| compound | case | functional | remark | result |
|---|---|---|---|---|
| amorphous Al2O3 with 7.2 OH per nm² | reaction Mo(C6H6)2 → Mo(C6H6)* + C6H6 at a full inhibitor layer of (dimethylamino)trimethylsilane (bound by SiMe3(NMe2) + H* → SiC3H9* + C2H7N; 2.7 per nm²), less one molecule per cell,, 1.11 nm² cell | optB88-vdW//r2SCAN+rVV10 | not checked against measurements; from a constrained structure, not a true saddle; one patch of a glass that a learned potential made; the slab has a lower form; the true top may be higher | activation barrier (from the adsorbed state) 1.45 eV |
| clean GaAs(110) | reaction AsH3(g) → AsH2* + H* (dissociative adsorption; AsH2 goes to the Ga atom and H to the As atom) at two top atoms that surface each other across a trough (bare Ga and bare As), 1.35 nm² cell | RPBE//r2SCAN+rVV10 | r2SCAN+rVV10 missed its lab check on barriers | activation barrier (from the adsorbed state) 0.47 eV; transition-state energy (relative to the separated reactants) 0.44 eV; reverse barrier 0.27 eV |
| tetragonal SrTiO3(001) (clean, TiO2-terminated) | etch step SF4(g) → F (on 1 Ti) + SF3 (on 1 O and 1 Ti) (SF4 breaking its S-F bond), 1.21 nm² cell | r2SCAN+rVV10 | not checked against measurements; no saddle was found | activation barrier (from the start of the path) 0.00 eV |
| a-Si:H with C_H = 10 at.% (simulation cell: H12Si108) | reaction Si-Si + HF → Si-F + H-Si of one molecule with one Si-Si bond, at one 2.45 Å bond picked for a low transition state, with the attacked Si bonded to 4 Si, and the leaving Si to 4 Si at angles of 102°, 114° and 118° to the bond | r2SCAN on r2SCAN+rVV10 geometries | barely checked against measurements; a learned potential made the glass; other bonds change too; probably about 0.2 eV too low, to judge by coupled cluster on molecules; the highest of 4 saddles; a higher saddle may lie on the way | activation barrier (from the molecule's lowest state beside the bond) 0.81 eV |
| Si(100)(2×1)-H, one H atop each dimer atom | etch step (*O)(*Si)(*SiH)SiF + HF(g) + H2O(g) → (*O)(*Si)SiF2 + *SiH2 + H2O(g) (HF breaking the Si-Si dimer bond, with H2O as the proton's relay; O inserted in one of its back bonds), 1.18 nm² cell | ωB97M-V//r2SCAN+rVV10 | r2SCAN+rVV10 missed its lab check on barriers | activation barrier (from the adsorbed state) 1.22 eV; transition-state energy (relative to the separated reactants) 0.34 eV; reverse barrier (from the adsorbed products) 2.58 eV |
| a-SiO2 with 4.1 F/nm² | ligand transfer F* + SiCl4 → Cl* + SiFCl3, which hands Cl to a top Si atom (originally bonded to 3 O and 1 F), 1.45 nm² cell | HSE06-D3(BJ)//r2SCAN+rVV10 | r2SCAN+rVV10 missed its lab check on barriers; one patch of a glass that a learned potential made | activation barrier (from the adsorbed state) 2.22 eV; transition-state energy (relative to the separated reactants) 1.57 eV; reverse barrier (from the adsorbed products) 1.73 eV; overall barrier (largest rise from any state to a later one, desorption included) 2.22 eV |
| hydroxylated m-ZrO2(-111) with 4.5 bridging OH/nm² | reaction HfCpCl3 → Hf(C5H5)Cl2* + Cl* (HfCpCl3 = trichloro(cyclopentadienyl)hafnium), 1.33 nm² cell | ωB97M-V//r2SCAN+rVV10 | r2SCAN+rVV10 missed its lab check on barriers; includes a rearrangement of the surface | activation barrier (from the adsorbed state) 0.81 eV |
| otherwise H-covered 4H-SiC(000-1) | reaction C2H2(g) → C2H2* (addition to dangling bonds; one C atom bonds to each site) at two neighbouring top atoms (bare C and bare C), 0.98 nm² cell | RPBE//r2SCAN+rVV10 | r2SCAN+rVV10 missed its lab check on barriers; a spin crossing wasn't calculated; its electronic state is in doubt | activation barrier (from the adsorbed state) 0.35 eV; transition-state energy (relative to the separated reactants) 0.36 eV; reverse barrier 4.21 eV |